We ran r²SCAN on a (101)-oriented film of AgSr2 (approximately 10 Å thick, with In on the outermost Sr sites) and found that its calculated band gap is 0.0 eV.

When orthorhombic AsGeMgP [#24] is calculated with HSE, the calculated band gap is 2.0 eV.

We ran optB86b-vdW on a (110) film of MgSc2Ir (about 9 Å thick (on the ordered crystal's own axes), with Ru for the outermost Ir) and found that its calculated band gap is 0.0 eV.

When the orthorhombic AlCsSe2(110) surface [#40] (film 8.3 angstroms in thickness) is calculated with GGA-PBEsol, the calculated band gap is 2.3 eV.

We ran HSE on the orthorhombic Au5GaSc6(010) surface [#65] (film 21.4 angstroms in thickness) and found that its calculated band gap is 0.0 eV.

We ran HSEsol on the (10-10) surface of Mg2Rh [P-62m] (19.4 Å film) and found that its calculated band gap is 0.0 eV.

When the orthorhombic Ru6V5Zn(010) surface [#65] (film 18.9 angstroms in thickness) is calculated with r²SCAN, the calculated band gap is 0.0 eV.

When the orthorhombic Pb4Se2SnTe3(010) surface [#44] (film 12.6 angstroms in thickness) is calculated with HSE12s, the calculated band gap is 1.3 eV.

When the monoclinic Ag3RbTe2(110) surface [#12] (film 8.7 angstroms in thickness) is calculated with rev-vdW-DF2, the calculated band gap is 0.8 eV.

When the tetragonal NbSiY(100) surface [#139] (film 3.9 angstroms in thickness) is calculated with HISS, the calculated band gap is 0.0 eV.

We ran HSEsol on CaPdAgSi2 [I-4m2] and found that its calculated band gap is 0.0 eV.

When a two-dimensional (2D) nanosheet of monoclinic ordered Sr0.5Ca0.5I2 [#10] (2 monolayers) is calculated with HISS+SOC, the calculated band gap is 5.0 eV.